Relaxed structures from a DFT study of the aqueous cleavage of the Si-H bond of Si(SiH3)F2-H (a cluster model of silicon) by F⁻ with NH4⁺; 3 further explicit waters, its parts already together

They can include metastable forms and fragments. Learned potentials proposed many of the starting structures.

The reactants' complex (3 F, 14 H, 1 N, 3 O and 2 Si atoms, singlet), relaxed in B3LYP-D4 in a continuum of water:
23
pbc="F F F"
F 2.632 2.808 -0.082
Si 1.96 1.457 0.564
F 2.759 1.433 1.994
Si -0.297 1.89 0.94
H 2.505 0.35 -0.23
F -0.18 -2.238 -0.118
N -2.612 -1.679 0.508
O 0.358 -1.098 -2.381
O 0.963 -0.782 1.713
O 0.672 1.578 -1.939
H -0.661 3.226 0.398
H -0.576 1.902 2.401
H -1.15 0.862 0.301
H -2.984 -0.975 -0.138
H -2.633 -1.293 1.459
H -3.211 -2.511 0.475
H -1.597 -1.931 0.237
H 0.136 -1.554 -1.52
H -0.38 -1.301 -2.975
H 1.759 -1.245 2.013
H 0.567 -1.373 1.015
H 1.415 1.86 -2.493
H 0.557 0.615 -2.141

The products' complex (3 F, 14 H, 1 N, 3 O and 2 Si atoms, singlet), relaxed in B3LYP-D4 in a continuum of water:
23
pbc="F F F"
F 1.986 -0.346 2.787
Si 1.159 0.401 1.573
F 1.681 1.934 2.154
Si 2.161 0.713 -0.528
H -0.502 2.949 -0.413
F 0.612 -1.176 1.035
N -2.437 -0.533 0.45
O -0.448 0.761 1.916
O -1.421 -0.859 -2.157
O 0.379 -2.695 -1.203
H 2.942 1.974 -0.648
H 3.08 -0.416 -0.849
H 1.121 0.732 -1.594
H -2.577 -1.471 0.84
H -0.127 3.585 -0.232
H -1.729 -0.02 1.028
H -2.094 -0.617 -0.539
H -3.331 -0.031 0.466
H -0.596 1.658 2.252
H -0.732 -1.531 -1.927
H -0.918 -0.063 -2.389
H 1.238 -2.743 -1.65
H 0.553 -2.205 -0.371

An intermediate (3 F, 14 H, 1 N, 3 O and 2 Si atoms, singlet), relaxed in B3LYP-D4 in a continuum of water:
23
pbc="F F F"
F -0.134 2.082 1.711
Si -1.403 1.345 0.719
F -2.673 0.58 -0.23
Si -0.106 1.821 -1.187
H -2.404 2.238 1.345
F -1.156 -0.091 1.508
N 1.263 -1.653 1.245
O 0.604 -1.942 -1.461
O -2.113 -1.676 -1.633
O 2.287 0.877 1.973
H -0.636 1.249 -2.454
H -0.023 3.299 -1.369
H 1.29 1.332 -1.018
H 0.375 -1.697 1.757
H 1.059 -1.726 0.217
H 1.722 -0.738 1.466
H 1.867 -2.428 1.537
H -0.373 -1.817 -1.57
H 1.014 -1.308 -2.068
H -2.372 -0.854 -1.16
H -2.429 -1.552 -2.541
H 2.887 1.271 1.321
H 1.453 1.389 1.891

An intermediate (3 F, 14 H, 1 N, 3 O and 2 Si atoms, singlet), relaxed in B3LYP-D4 in a continuum of water:
23
pbc="F F F"
F 0.005 1.471 -2.235
Si 0.517 0.98 -0.665
F -0.656 1.933 0.174
Si -0.852 -0.967 -0.705
H 1.563 2.036 -0.643
F 1.247 0.317 0.83
N -0.102 -0.204 3.155
O -2.191 1.507 2.379
O 2.051 -0.14 -1.692
O 1.126 -1.363 -3.913
H -0.096 -2.246 -0.882
H -1.904 -0.987 -1.769
H -1.597 -1.145 0.582
H -0.939 0.414 3.026
H 0.405 0.059 4.007
H 0.51 -0.078 2.32
H -0.397 -1.183 3.226
H -2.273 2.34 2.867
H -1.707 1.738 1.557
H 2.448 -0.817 -1.12
H 1.725 -0.621 -2.501
H 0.406 -0.826 -4.282
H 0.713 -2.218 -3.714
